Task: estimate the optB88-vdW//rev-vdW-DF2 result for dissociation of adsorbed CH3CH(CH3)NH2 into CH3CH(CH3)NH* and H* on Al-terminated Ni2Al3(10-11) (remark: the same calculation in rev-vdW-DF2 missed its lab check).
Answer: activation barrier from the adsorbed reactant 0.76 eV and energy of the transition state relative to the gas-phase reactant -0.64 eV

Q: What does rev-vdW-DF2 give for the decomposition of NiCl2* to NiCl* + Cl* over Al/Ni-terminated NiAl(110) in the presence of coadsorbed C2H5 (5.3 nm⁻²) (0.94 nm² surface supercell) (remark: this method missed its lab check on clean surfaces' barriers; the layer rearranges into a lower form than its reference; the layer has a lower arrangement that the search missed; the saddle has no imaginary mode on a rigid slab; counts from the reactant's rearranged layer; the top may be too high, as its layer is in a higher form than the reactant's)?
A: The activation barrier from the adsorbed reactant is 0.37 eV.

Q: What does r²SCAN+rVV10//rev-vdW-DF2 give for the reaction SiIN(C(CH3)(NCH3))(CH3)* → Me-amd* + SiI* on Sc/Si-terminated ScSi(010) (axes c < a < b) (Me-amd: N,N'-dimethylacetamidinate) (remark: the same calculation in rev-vdW-DF2 missed its lab check; the path may rise further; the barrier may be far too high, as the path may not begin at the reactant's lowest pose; only an estimate, as no saddle converged; further bonds break past the saddle)?
A: The activation barrier from the adsorbed reactant is 1.32 eV.

Q: What does r²SCAN+rVV10//rev-vdW-DF2 give for the surface reaction Si3H8* → SiH3SiH2SiH2* + H* on silicon-terminated tetragonal MoSi2(112) precovered with 1.8 C6H6/nm² (1.65 nm² surface supercell) (remark: the same calculation in rev-vdW-DF2 missed its lab check on clean surfaces' barriers)?
A: The activation barrier from the adsorbed reactant is 0.74 eV.

Q: What does RPBE//rev-vdW-DF2 give for the dissociation of adsorbed CH2OH into adsorbed HCHO and H on the Si/Ti-terminated Ti5Si3(0001) surface (remark: the program warned about an electronic state)?
A: The activation barrier from the adsorbed reactant is 0.61 eV.

Task: estimate the r²SCAN+rVV10//rev-vdW-DF2 result for the elementary step Mo(NH)I3* → Mo(HI)NI2* on β-Mo2N(001) with Mo/N termination (remark: the same calculation in rev-vdW-DF2 missed its lab check; the program warned about an electronic state; only an estimate, as no saddle converged).
Answer: activation barrier from the adsorbed reactant 2.77 eV

Q: What does RPBE//rev-vdW-DF2 give for the reaction Rh(hfac)(CO)2* → Rh(hfac)(CO)* + CO* on Rh(111) precovered with 2.5 CH3 per nm² (1.57 nm² cell, hfac: hexafluoroacetylacetonate) (remark: the search may have missed a lower arrangement of the layer)?
A: The activation barrier from the adsorbed reactant is 0.10 eV, the energy of the transition state relative to the gas-phase reactant is -0.33 eV and the energy of the transition state less that on the clean surface, both relative to the gas is -0.19 eV.

Q: What does RPBE//rev-vdW-DF2 give for the cleavage of AlHI2* into AlI2* and H* on the Al/Cu-terminated (101) surface of θ-phase CuAl2?
A: The activation barrier from the adsorbed reactant is 0.17 eV and the energy of the transition state relative to the gas-phase reactant is -0.70 eV.

Task: estimate the r²SCAN+rVV10//rev-vdW-DF2 result for the dissociation of adsorbed Ir(CH2CHCH2)3 into adsorbed Ir(CH2CHCH2)2(CH2CHCH) and H on CO-precovered Ir(211) (7.7 CO per nm²) (1.82 nm² surface supercell) (remark: the same calculation in rev-vdW-DF2 missed its lab check on clean surfaces' barriers).
Answer: activation barrier from the adsorbed reactant 0.75 eV and energy of the transition state less that on the clean surface, both relative to the gas 3.79 eV

Task: estimate the RPBE//rev-vdW-DF2 result for SiHCl3* → SiCl3* + H* on F-precovered, Si-terminated TaSi2(10-12) (15.7 F/nm²) (1.53 nm² surface supercell) (remark: the surface itself rearranges; the layer rearranges into a lower form than its reference; the layer has a lower arrangement that the search missed; counts from the reactant's rearranged layer; the top may be too high, as its layer is in a higher form than the reactant's; the search may have missed a lower arrangement of the layer; may include a further rebuilding of the surface; the reactant is unbound in this method, so this means little).
Answer: activation barrier from the adsorbed reactant 2.47 eV

Task: estimate the rev-vdW-DF2 result for the reaction SiCl* → Cl* + Si* on Si-terminated tetragonal WSi2(112) precovered with 12.1 O per nm² (1.24 nm² surface supercell) (remark: this method missed its lab check on clean surfaces' barriers; the surface itself rearranges; the layer rearranges into a higher form than its reference, and a lower one may exist; an adsorbed state may be short-lived; the barrier may be far too high, as the path may not begin at the reactant's lowest pose; the saddle has no imaginary mode on a rigid slab; may include a further rebuilding of the surface).
Answer: activation barrier from the adsorbed reactant 0.51 eV

Q: What does optB88-vdW//rev-vdW-DF2 give for the dissociation of adsorbed CoH(PF3)4 into adsorbed Co(PF3)4 and H on the Co/Si-terminated CoSi2(110) surface (remark: the same calculation in rev-vdW-DF2 missed its lab check)?
A: The activation barrier from the adsorbed reactant is 0.54 eV and the energy of the transition state relative to the gas-phase reactant is -0.21 eV.